With r²SCAN+rVV10//rev-vdW-DF2, we obtain for the reaction CH3C(O)CHC(O)CH2O* + O* → CH3C(O)CHC(O)CHO* + OH* on Cu(111) (remark: not checked against measurements) a ΔE of reaction with adsorbates at infinite separation of -0.22 eV. Calculations on Al in an interstitial position in 3C-silicon carbide (charge +3, no free-carrier scattering) with r²SCAN + T-matrix and Boltzmann transport (remark: this method missed its lab check on dopants that give free carriers; the defect's scattering is probably a little low; may not be converged in the phonon mesh) yield a k<sub>L</sub> (300 K, defect conc. 1e17 cm⁻³) of 504 W/m·K, a lattice thermal conductivity at 300 K for a defect concentration of 1 × 10¹⁸ cm⁻³ of 496 W/m·K, a phonon contribution to the thermal conductivity at 300 K with 1 × 10¹⁹ defects per cm³ of 440 W/m·K, a κ<sub>latt</sub>(300 K) at a defect concentration of 1×10²⁰ cm⁻³ of 287 W/m·K and a κ<sub>ph</sub> (T = 300 K, n<sub>def</sub> = 1 × 10²¹ cm⁻³) of 140 W/m·K. Calculations on a Zn atom (with a share of the trapped electrons; neighbours O at 1.89 and 1.94 Å; nearest metal Ga at 2.54 Å; 1.62 Å from the defect) at an O vacancy (charge 0; the missing O was bonded to 2 Ga and 1 Zn; nearest metals Zn at 1.6 Å, Ga at 1.8 Å, Ga at 1.8 Å, Zn at 3.2 Å and In at 3.4 Å) in amorphous InGaZnO4 (cooled at 270 K/ps) with LAK ΔSCF on r²SCAN geometries (remark: not checked against measurements; a learned potential made the glass) yield a Zn 2p chemical shift in binding energy, referenced to the average of all Zn sites in the defect-free film of 0.93 eV. With harmonic transition-state theory on optB88-vdW//rev-vdW-DF2, we obtain for the reaction cyclo[C(CHCH)CHCHCHCH]* + O* → cyclo[C(CCH)CHCHCHCH]* + OH* on Mo(110) (remark: the same calculation in rev-vdW-DF2 missed its lab check on barriers) a log10(k<sub>f</sub>/s⁻¹) at 200 °C, per site at unit coverages of -5.4, a log10(k<sub>f</sub>/s⁻¹) at 300 °C, per site at unit coverages of -2.1, a log10(k<sub>f</sub>/s⁻¹) at 400 °C, per site at unit coverages of 0.2 and a log10 of the site-normalized backward rate constant in s⁻¹ at unit coverages, 300 °C of 4.5. With r2SCAN, we obtain for interstitial O in low quartz (silicon dioxide) (net spin 1 μB at charge -1 and 0 μB at charge -2, in a metastable form at charge -2) a mass-weighted lattice relaxation ΔQ between the -1 and -2 charge states of 3.96 amu^½ Å and a maximum ionic displacement between the -1 and -2 charge states of 0.58 Å. Calculations on the etch step (*Si)3Si• + CHF3(g) → (*Si)3SiF + CHF2(g) (the dangling bond taking F from CHF3) on Si(111):H (1 H per top Si) (1.15 nm² cell) with HSE06-D3(BJ)//r²SCAN+rVV10 (remark: this method missed its lab check on barriers; semilocal DFT tends to lower or remove radicals' barriers) yield an activation energy from the adsorbed state of 1.43 eV, a ΔE<sub>TS</sub> vs. isolated reactants of 1.29 eV, an energy barrier for the back reaction from the adsorbed product complex of 1.64 eV and a ΔE<sub>overall</sub> (maximum of later-state minus earlier-state energy, incl. desorption) of 1.43 eV. With HSE06 on r²SCAN geometries, we obtain for an extra Ru atom in amorphous SiO2 with one OH group to six Si (charge 0, mean over cells' lowest sites) (remark: not checked against measurements; the glass is a bond-switching model) a solution energy with a gas-phase Ru atom as reference of -1.55 eV. With harmonic transition-state theory on RPBE//rev-vdW-DF2, we obtain for SiI<sub>3</sub>_ads → SiI<sub>2</sub>_ads + I_ads on silicon-terminated tetragonal WSi<sub>2</sub>(112) (remark: a pose with a barely broken bond is lower) a log10 of the site-normalized backward rate constant in s⁻¹ at unit coverages, 300 °C of 5.2. With r2SCAN, we obtain for an O atom (bonded to 1 Ga and 3 Zn; 3.74 Å from the defect) at interstitial H (charge -1; as a hydroxyl; nearest metals Zn at 2.4 Å, Zn at 2.5 Å, In at 2.5 Å, Zn at 2.5 Å and In at 2.9 Å) in amorphous In-Ga-Zn oxide (In:Ga:Zn = 5:1:6) (remark: such values missed their lab check; a learned potential made the glass; metals trap two of the electrons, and in HSE06 such forms are almost never as stable as charge +1; includes a lasting rearrangement of the glass) a ¹⁷O C_Q of -3.03 MHz and an EFG asymmetry parameter η of 0.31. With r2SCAN, we obtain for an O atom (bonded to 2 In and 1 Ga; 2.46 Å from the defect) at interstitial H (charge -1; as H on metal; nearest metals Ga at 1.5 Å, Ga at 3.0 Å, In at 3.0 Å, Ga at 3.1 Å and Ga at 3.2 Å) in indium gallium oxide (amorphous, 3 In per 1 Ga) (remark: not checked against measurements; a learned potential made the glass; usually not the lowest form at this charge; without the cell's charged background, about 0.2 eV higher per unit of positive charge; with the core hole its sign may differ) an initial-state O 1s core-level binding energy shift relative to the O average in the defect-free film of -0.15 eV and an initial-state ΔBE(O 1s) vs. the same atom without the defect of -0.06 eV. Calculations on the reaction O-AlMe2* + O3 → O-AlMe(OOOMe)* (oxidant's insertion; following O-H* + AlMe3 → O-AlMe2* + CH4; the grafted Al is bonded to one O and one OH of the surface) on (0001)-oriented α-Al<sub>2</sub>O<sub>3</sub> with a hydroxylated surface, 15.3 bridge-bonded OH per nm² (1.37 nm² cell) with r²SCAN+rVV10 (remark: not checked against measurements; a barrierless path may exist; a lower path may exist; a spin crossing wasn't calculated; its electronic state is in doubt; one determinant describes ozone poorly) yield an energy of the transition state above the separated reactants of -1.36 eV and a reverse barrier of 2.18 eV. With r2SCAN, we obtain for zinc blende Al0.67Sc0.33N with Ge on 12.5% of the cation sites and compensating vacancies on 4.17% of the cation sites (stress-free, one quasi-random Al24Sc16Ge6N48 cell) (remark: not checked against measurements) an energy referenced to the wurtzite polymorph of 97.2 meV per formula unit.